Simulation summary

formula, symmetry, case, method, remark, result
cubic Y2O3, Ia-3, "Ti on Y's site next to a vacancy of Y, in the lowest form on its migration path", HSE06, a rival form or path lies close; not checked against measurements, "min eig(P_ij), elastic dipole tensor, q = -2, E_F − E_VBM = 0 (positive for expansion) -7.7 eV; intermediate principal double-force moment of the defect (elastic dipole, positive = expansive), charge -2, Fermi level at the top of the valence band -2.7 eV; largest principal elastic dipole component, q = -2, Fermi level referenced to and set at the VBM (positive sign for lattice dilation) 3.2 eV"
zinc-blende SiGe, "F-43m, cubic", "B-vacancy pair (BSi–VSi), ordered alloy, q = -1, S = 1, approximately Cs symmetry", DD-PBE0 on HSE06 geometries, -, sum of B atomic spin populations 0.01 electrons; sum of Ge atomic spin populations 1.28 electrons; sum of Si atomic spin populations 0.71 electrons
Cu, Fm-3m, "Ta-Cl pair (Ta on Cu's site and Cl on Cu's site), 108-site supercell, 4.96 Å apart, on lattice sites 5.05 Å apart, sharing 1 host neighbour", RPBE on rescaled r2SCAN geometries, "the same calculation in r2SCAN missed its lab check on indium's pairs in Cu and Ag; the interaction reaches far, so further shells and periodic images may matter", pair binding energy (positive when binding is favorable) 0.129 eV
gas-phase reaction Ge(Me-amd)2 → Ge(Me-amd) + Me-amd, -, "Me-amd: N,N'-dimethylacetamidinato", a collision-limit estimate on ωB97M-V//PBE0-D3(BJ), not checked against measurements, "maximum possible log10 k∞ at 200 °C, k∞ in s⁻¹ -12.2; maximum possible log10 k∞ at 300 °C, k∞ in s⁻¹ -6.4; maximum possible log10 k∞ at 400 °C, k∞ in s⁻¹ -2.4"
"ZrO2, tetragonal, S.G. P42/nmc, cation sites 12.5% Sc and 12.5% Ta", -, "zero stress, one Zr24Sc4Ta4O64 special quasirandom structure (SQS)", r2SCAN+rVV10, -, "Z*(Sc), mean 4.08 e; Z*(Zr), mean 5.45 e; Z*(Ta), mean 6.18 e; Z*(O), mean -2.68 e"
an isolated pair of neutral As and Cd atoms, -, "lowest electronic state found, head-on collision, by centre-of-mass energy", scalar-relativistic r2SCAN, not checked against measurements, turning-point distance for a collision energy of 1000 eV 0.645 Å; turning-point distance for a collision energy of 3000 eV 0.4622 Å
bare W(110) surface, -, "reaction AlMe3 → AlMe2* + Me* (AlMe3 = trimethylaluminium) at a full inhibitor layer of bis(dimethylamino)dimethylsilane (bound by SiMe2(NMe2)2 → SiC4H12N* + C2H6N*; 1.3 per nm²), less one molecule per cell,, cell footprint 1.48 nm²", r2SCAN+rVV10, not checked against measurements, reaction energy from the separated reactants to the adsorbed products -2.48 eV
reaction HCOOH* → CHOH* + O* on Rh(211) precovered with 1.7 hfac per nm², -, "1.78 nm² cell, hfac: hexafluoroacetylacetonate", harmonic transition-state theory on optB88-vdW//rev-vdW-DF2, the same calculation in rev-vdW-DF2 missed its lab check on clean surfaces' barriers; the search may have missed a lower arrangement of the layer, "200 °C forward rate constant, log10(k/s⁻¹) 0.2; 300 °C forward rate constant, log10(k/s⁻¹) 2.3; 400 °C forward rate constant, log10(k/s⁻¹) 3.7; log10 of the backward rate constant in site⁻¹ s⁻¹ at 300 °C and unit coverages 3.4"
monoclinic hafnium(IV) oxide, -, "substitutional Au on the Hf site (AuHf), total magnetization (μB): 0 for q = -1, 1 for q = -2", HSE06 + one-dimensional multiphonon theory, "other routes probably dominate; depends on where the coupling is taken; such values missed their lab check badly, and real capture can be far faster", "σ_n (direct multiphonon, 300 K, q = -1) 1.8e-20 cm²; σ_n (direct multiphonon, 150 K, q = -1) 2e-21 cm²; σ_n (direct multiphonon, 450 K, q = -1) 7.3e-20 cm²; electron capture coefficient C_n at 300 K by direct multiphonon capture, initial charge state -1 1.7e-13 cm³/s; E_σ for electron capture near 300 K, initial charge state q = -1 0.09 eV"
a 5-atom Co cluster on α-cristobalite SiO2(101) with 4.9 Si-CH3 per nm², -, "lowest form found, unreacted with the surface", rev-vdW-DF2, the same calculation in r2SCAN+rVV10 missed its lab check; may include a change of the surface itself; a lower flat form between the capping groups may have been missed; rests on an intact structure that is metastable against reacting with the surface; a cluster changed between flat and heaped in this method; the flat form isn't level, "energy gain per atom on clustering of isolated adatoms (positive if clustering is favorable) 2.25 eV; E_detach (one atom to an isolated adatom) 3.08 eV; E_f/atom, referenced to the bulk metal 2.58 eV; per-atom atomization energy of the supported cluster, to free atoms and the bare surface 2.59 eV; E_3 + E_2 − E_N (adsorbed clusters, N the total number of atoms) 3.58 eV"
gaseous Ge(NCO)4, -, name: tetrakis(isocyanato)germane, binary-encounter-Bethe (BEB) theory on Hartree-Fock orbitals with an ωB97M-V threshold, not checked against measurements, total electron-impact ionization cross section at 100 eV 17.2 Å²; total electron-impact ionization cross section at 200 eV 14.9 Å²; total electron-impact ionization cross section at 500 eV 9.34 Å²; total electron-impact ionization cross section at 1000 eV 5.82 Å²
"P21/c HfO2 with 6.25% of the cations replaced by Ca, charge-balanced by O vacancies at 3.12% site concentration", -, "Hf30Ca2O62 SQS supercell, one configuration, matched to the polar phase's (001) plane at +2% biaxial strain, own lowest-energy orientation", r2SCAN+rVV10, -, density (ρ) 9.612 g cm⁻³; effective polar-mode frequency 339 cm⁻¹
bare Ru(0001), -, "reaction Ru(tmm)(CO)3 → Ru(tmm)(CO)2* + CO* (Ru(tmm)(CO)3 = tricarbonyl(trimethylenemethane)ruthenium) at a full inhibitor layer of benzaldehyde (bound by benzaldehyde → C7H5O* + ½ H2; 2.5 per nm²), less one molecule per cell,, 1.57 nm² cell", r2SCAN+rVV10, "not checked against measurements; the inhibitors move aside, over an unknown barrier", reaction energy from the separated reactants to the adsorbed products -2.74 eV
the gas-phase reaction MoH2Cp2 → MoH2Cp + Cp, -, -, PBE0-D3(BJ), not checked against measurements; a ground state's spin is unsure, "enthalpy of reaction at 298 K 483.1 kJ/mol; molar reaction entropy at 298 K, 1 bar 260 J/(mol K)"
the gas-phase dissociative electron attachment e⁻ + PdOBr → PdBr⁻ + O, -, -, PBE0-D3(BJ)//ωB97X-D3(BJ), not checked against measurements, 0 K thermochemical threshold energy 0.47 eV
amorphous indium gallium zinc oxide with an atomic ratio of In:Ga:Zn = 3:1:1, -, "O atom (bonded to 2 In, 1 Ga and 1 Zn; 2.76 Å from the defect) at an O vacancy (charge +2; the missing O was bonded to 2 In and 2 Zn; nearest metals Zn at 2.2 Å, In at 2.4 Å, In at 2.5 Å, Zn at 2.7 Å and Ga at 3.4 Å)", r²SCAN, such values missed their lab check; a learned potential made the glass, ¹⁷O C_Q 2.93 MHz; EFG asymmetry parameter η 0.27